Computed values

tetragonal CaSrCs$_{2}$Br$_{6}$ (I4/m, No. 87) | r2SCAN+rVV10 | V/N: 37.9 Å^3/atom